## Ca3Mo2Si3O12 (Ia-3d), at a temperature of 300 K
r2SCAN+U results
cubic forces at classical thermal displacements percent of harmonic: 14
four phonon percent of heat carrying phonons scattering: 5
tunnelling percent of conductivity: 16

## YGG (YGG), at a temperature of 300 K
r²SCAN results
cubic forces at classical thermal displacements percent of harmonic: 15
four phonon percent of heat carrying phonons scattering: 3
tunnelling percent of conductivity: 12

## manganese platinum tin oxide (MnPtSnO6) (P42nm), at a temperature of 300 K
r2SCAN+U results
cubic forces at classical thermal displacements percent of harmonic: 13
four phonon percent of heat carrying phonons scattering: 10
tunnelling percent of conductivity: 2

## cubic dysprosium sesquioxide, at a temperature of 300 K
r²SCAN results
cubic forces at classical thermal displacements percent of harmonic: 14
four phonon percent of heat carrying phonons scattering: 2
tunnelling percent of conductivity: 6

## indium mononitride, at a temperature of 300 K
r²SCAN results
cubic forces at classical thermal displacements percent of harmonic: 17
four phonon percent of heat carrying phonons scattering: 10
tunnelling percent of conductivity: 0.00

## barium lanthanum ruthenium oxide (Ba2LaRuO6) (R-3), at a temperature of 300 K
r²SCAN results
cubic forces at classical thermal displacements percent of harmonic: 15
four phonon percent of heat carrying phonons scattering: 24
tunnelling percent of conductivity: 24